Formula & Symmetry & Case & Functional & Result \\
\hline
aluminium oxide & - & thin film exposing the (0001) face, ca. 9 Å thick, outermost aluminum exchanged for gallium & DFT (PBEsol) & mean nearest-neighbor separation 1.822 Å; vertical distance between the top and bottom atoms 6.864 Å; first-neighbor distance from a substitutional site to the film's host atoms 1.763 Å \\
orthorhombic In$_2$GaP$_2$As(010) surface & Imm2 & 18.4 Å thick film & DFT (r2SCAN) & mean nearest-neighbor separation 2.443 Å; separation of the film's two opposite outermost atomic planes 16.67 Å; smallest interatomic separation 2.362 Å \\
monoclinic In$_6$Al(100) surface & C2/m & 11.7 Å thick film & DFT (PBE) & mean nearest-neighbor separation 3.132 Å; separation of the film's two opposite outermost atomic planes 9.758 Å; smallest interatomic separation 3.011 Å \\
B2 cobalt monoaluminide(110) surface & Pm$\bar{3}$m & 6.0 Å thick film & DFT (PBE) & mean nearest-neighbor separation 2.441 Å; separation of the film's two opposite outermost atomic planes 4.180 Å; smallest interatomic separation 2.410 Å \\
HfZrPt$_2$Se$_8$ & - & two-dimensional structure & DFT (PBE) & mean nearest-neighbor separation 2.573 Å; vertical distance between the top and bottom atoms 3.331 Å; a-axis length 6.489 Å; cell length b 7.224 Å; average nearest-neighbor distance around Zr (CN = 6) 2.694 Å; average nearest-neighbor distance around Hf (CN = 6) 2.677 Å \\
monoclinic ordered Hf$_{0.8}$Ti$_{0.2}$C(100) surface & C2/m & 4.6 Å thick film & DFT (PBEsol) & mean nearest-neighbor separation 2.117 Å; separation of the film's two opposite outermost atomic planes 3.334 Å; smallest interatomic separation 2.063 Å \\
CoAuSi2 & Pmn21 & (010) surface, 5.5 Å film & DFT (PBE) & mean nearest-neighbor separation 2.331 Å; separation of the film's two opposite outermost atomic planes 4.066 Å; smallest interatomic separation 2.239 Å \\
rhombohedral TaW$_3$(0001) surface & R$\bar{3}$m & 4.6 Å thick film & DFT (PBE) & mean nearest-neighbor separation 2.526 Å; separation of the film's two opposite outermost atomic planes 3.348 Å; smallest interatomic separation 2.431 Å \\
trigonal ordered Ga$_{0.5}$Al$_{0.5}$P(11$\bar{2}$0) surface & P3m1 & 7.8 Å thick film & DFT (PBE) & mean nearest-neighbor separation 2.339 Å; separation of the film's two opposite outermost atomic planes 6.190 Å; smallest interatomic separation 2.314 Å \\
trigonal HgZnSSe(11$\bar{2}$0) surface & P3m1 & 8.0 Å thick film & DFT (PBEsol) & mean nearest-neighbor separation 2.382 Å; separation of the film's two opposite outermost atomic planes 6.977 Å; smallest interatomic separation 2.267 Å \\
trigonal disilver fluoride(10$\bar{1}$0) surface & P$\bar{3}$m1 & 5.0 Å thick film & DFT-LDA & mean nearest-neighbor separation 2.323 Å; separation of the film's two opposite outermost atomic planes 4.142 Å; smallest interatomic separation 2.316 Å \\
orthorhombic InSc$_2$N$_3$(010) surface & Immm & 9.1 Å thick film & DFT (PBEsol) & mean nearest-neighbor separation 2.214 Å; separation of the film's two opposite outermost atomic planes 6.864 Å; smallest interatomic separation 2.161 Å \\
moganite (silicon dioxide) & - & (001) face, 13.7 Å thick film & DFT (r2SCAN) & mean nearest-neighbor separation 1.585 Å; separation of the film's two opposite outermost atomic planes 12.47 Å; smallest interatomic separation 1.528 Å \\
monoclinic CuAl$_6$(100) surface & C2/m & 5.6 Å thick film & DFT (PBEsol) & mean nearest-neighbor separation 2.705 Å; separation of the film's two opposite outermost atomic planes 4.674 Å; smallest interatomic separation 2.673 Å \\
trigonal Ga$_3$PAsSb(11$\bar{2}$0) surface & P3m1 & 6.2 Å thick film & DFT (PBE) & mean nearest-neighbor separation 2.461 Å; separation of the film's two opposite outermost atomic planes 5.009 Å; smallest interatomic separation 2.348 Å \\
monoclinic ordered Cd$_{0.5}$Zn$_{0.5}$Se(010) surface & Cm & 8.3 Å thick film & DFT (PBEsol) & mean nearest-neighbor separation 2.452 Å; separation of the film's two opposite outermost atomic planes 6.928 Å; smallest interatomic separation 2.373 Å \\